AsLa₆P₂Se₃ (C2/m, No. 12) by r²SCAN+rVV10 → electrons per atom (filled shells, La 5d) 2.0, electrons per atom (filled shells, La 4f) 0.2, band centre from the Fermi level (filled shells, La 4f) -2.40 eV, electrons per atom (filled shells, As 4s) 1.4, band centre from the Fermi level (filled shells, As 4s) -10.54 eV, electrons per atom (filled shells, As 4p) 3.7
C₄H₂ClN₃O₂ (Pna2₁, No. 33) by r²SCAN+rVV10 → electrons per atom (filled shells, C 2p) 2.4, band centre from the valence band top (filled shells, C 2p) -5.30 eV, electrons per atom (filled shells, H 1s) 0.7, band centre from the valence band top (filled shells, H 1s) -5.91 eV, electrons per atom (filled shells, O 2p) 4.3, band centre from the valence band top (filled shells, O 2p) -2.99 eV
InS₃YZn (Cmcm, No. 63) by DFT (r2SCAN) → electrons per atom (filled shells, S 3p) 4.9, band centre from the valence band top (filled shells, S 3p) -2.68 eV
In₃Pt₄SbSr₂ (P4̄m2, No. 115) by DFT (r2SCAN) → electrons per atom (filled shells, Sb 5s) 1.6, band centre from the Fermi level (filled shells, Sb 5s) -9.99 eV, electrons per atom (filled shells, Sb 5p) 3.5, band centre from the Fermi level (filled shells, Sb 5p) -3.74 eV
DyO₁₉Ta₇ (P6̄c2, No. 188) by DFT (r2SCAN) → electrons per atom (filled shells, Dy 5d) 1.0, band centre from the valence band top (filled shells, Dy 5d) -2.76 eV, electrons per atom (filled shells, Ta 5d) 2.3, band centre from the valence band top (filled shells, Ta 5d) -3.77 eV, electrons per atom (filled shells, O 2p) 4.9, band centre from the valence band top (filled shells, O 2p) -2.38 eV
Bi₂O₈WY (Cmmm, No. 65) by DFT (r2SCAN) → electrons per atom (filled shells, Y 4d) 1.1, band centre from the Fermi level (filled shells, Y 4d) -3.70 eV, electrons per atom (filled shells, Bi 6s) 1.6, band centre from the Fermi level (filled shells, Bi 6s) -8.46 eV, electrons per atom (filled shells, Bi 6p) 1.2, band centre from the Fermi level (filled shells, Bi 6p) -4.73 eV
BaFeLa₂N₄ (Cmcm, No. 63) by DFT (r2SCAN) → electrons per atom (filled shells, Fe 3d) 6.1, band centre from the Fermi level (filled shells, Fe 3d) -3.87 eV, electrons per atom (filled shells, N 2p) 4.1, band centre from the Fermi level (filled shells, N 2p) -2.41 eV
C₁₀H₁₀CdCl₄N₂ (C2/c, No. 15) by r²SCAN+rVV10 → electrons per atom (filled shells, C 2p) 2.7, band centre from the valence band top (filled shells, C 2p) -5.24 eV, electrons per atom (filled shells, Cl 3p) 5.7, band centre from the valence band top (filled shells, Cl 3p) -0.85 eV
Tl2Pb2Ge2O7 (P-3m1) by DFT (r2SCAN) → electrons per atom (filled shells, Tl 6s) 1.8, band centre from the valence band top (filled shells, Tl 6s) -2.63 eV, electrons per atom (filled shells, Tl 6p) 0.6, band centre from the valence band top (filled shells, Tl 6p) -2.58 eV, electrons per atom (filled shells, Pb 6s) 1.6, band centre from the valence band top (filled shells, Pb 6s) -5.60 eV
Ag₂C₂O₆Zn (C2/m, No. 12) by DFT (r2SCAN) → electrons per atom (filled shells, Ag 4d) 9.9, band centre from the valence band top (filled shells, Ag 4d) -1.64 eV, electrons per atom (filled shells, Zn 3d) 10, band centre from the valence band top (filled shells, Zn 3d) -5.00 eV, electrons per atom (filled shells, C 2p) 1.4, band centre from the valence band top (filled shells, C 2p) -7.00 eV
In₂Ti (P4/mmm, No. 123) by DFT (r2SCAN) → electrons per atom (filled shells, Ti 3d) 2.9, band centre from the Fermi level (filled shells, Ti 3d) -1.45 eV, electrons per atom (filled shells, In 5s) 1.1, band centre from the Fermi level (filled shells, In 5s) -5.75 eV, electrons per atom (filled shells, In 5p) 2.2, band centre from the Fermi level (filled shells, In 5p) -2.91 eV
CrF₅ (P2₁2₁2₁, No. 19) by r²SCAN+U+rVV10 → electrons per atom (filled shells, Cr 3d) 3.6, band centre from the valence band top (filled shells, Cr 3d) -4.44 eV, electrons per atom (filled shells, F 2p) 5.4, band centre from the valence band top (filled shells, F 2p) -3.08 eV